DFT results

compound; system; functional; remark; vacuum work function [eV]
MoZrS₄; nanosheet, both in-plane lattice constants changed by +1.2%; GGA-PBEsol; -; 6.2
TaSe₂; nanosheet, uniaxial Δa/a_0 = +0.75%, with a the shortest lattice vector; GGA-PBEsol; -; 5.5
GeMoTe₃; nanosheet; GGA-PBE; doubtful; 4.8
MoReS4; sheet; LDA; -; 4.7
MnFePBr; sheet; GGA-PBE; doubtful; 5.2
ordered TiS₀.₂₅Se₁.₇₅; nanosheet; HSE; doubtful: this k-mesh is coarse for a metal; 5.3
SnGeTe4; sheet; HSE; doubtful: this k-mesh is coarse for a metal; 5.2
LaZrBr2; sheet, +3.6% biaxial strain in its plane; GGA-PBE; doubtful; 4.3
ZrTiP2Br2; sheet; HSE; doubtful: this k-mesh is coarse for a metal; 5.1
SnZrSe₄; nanosheet, +0.5% in-plane uniaxial strain perpendicular to the shortest lattice vector; GGA-PBE; -; 5.8
TaTe₂; nanosheet, both in-plane lattice constants changed by +1.5%; GGA-PBE; -; 4.9
TiSSe; sheet; GGA-PBEsol; doubtful; 5.4
TaSnS3Se; sheet, +2% biaxial strain in its plane; GGA-PBEsol; doubtful; 5.4
NiSBr; nanosheet, at the lattice parameters of CrSBr; HSE; doubtful: this k-mesh is coarse for a metal; 5.4
C; nanosheet, both in-plane lattice constants changed by -1.5%; GGA-PBE; doubtful; 4.2
GaSbSe₃; nanosheet, both in-plane lattice constants changed by +3%; r²SCAN; -; 4.3